According to DFT (r2SCAN), a free-standing 2D crystal of TlGaS2 (lattice fixed to that of TlGaSe2) (remark: doubtful) has an ionization potential (IP) of 5.97 eV.
According to GFN1-xTB (tight binding), WMoSSe3 (space group No. 31) has an electron effective mass of 0.82 m₀.
According to DFT-PBEsol, TiTa3NbC5 (space group No. 160) (-2% uniaxial deformation along [0001]) has an average transverse strain of 0.534 %.
According to DFT-PBE, HfWZr2Si4 (space group No. 6) has a crystallographic density D_x of 8.207 g/cm^3, an average nearest-neighbour interatomic distance of 2.562 Å, an a of 5.182 Å, a cell parameter along the b axis of 3.807 Å, a lattice parameter c of 6.742 Å and a β (conventional cell) of 91.42 degrees.
According to DFT (LDA), a free-standing 2D crystal of BiInTe3 has a calculated lowest direct bandgap of 0.930 eV.
At the DFT-PBE level, YCo4B4 (space group No. 137) shows a maximum site-projected spin moment of 0.000 Bohr magnetons.
At the DFT-PBE level, AuInS2 (space group No. 12) shows a ΔH_f of -0.18 eV per atom.
According to EAM (force field), Fe3Ag (space group Pm-3m) has a lowest zone-center optical phonon frequency (negative if imaginary) of 124.8 cm-1.
According to MACE-MPA-0 (machine-learned potential), argutite (GeO2) (+2.25% biaxial strain in (110), no Poisson relaxation) has a lowest zone-center optical phonon frequency (negative if imaginary) of 169.9 cm-1.
According to revTPSS, ZrTi3O8 (space group No. 21) has a calculated band-gap energy of 2.35 eV.
At the WC level, MgCaO2 (space group R-3m) shows a calculated band-gap energy of 4.34 eV.
According to PBE+D3(BJ), NbS2 (space group P-3m1) has a ρλ perpendicular to the c-axis of 10.16 10⁻¹⁶ Ω m² and a ρλ along the c-axis of 26.29 10⁻¹⁶ Ω m².